Simulation summary

Task: estimate the DFT (LDA) result for a (100)-oriented CoSc3C4 surface [Immm] (5.1 Å slab).
Answer: mean nearest-neighbour (NN) spacing 1.804 angstrom, distance between the top and bottom atomic planes of the slab 3.331 angstrom and shortest interatomic distance 1.343 angstrom

Q: What does DFT-PBEsol give for a (11-20)-oriented ordered Mg0.5Cd0.5S surface [P3m1] (8.2 Å slab)?
A: The theoretical minimum vertical band gap is 2.494 eV.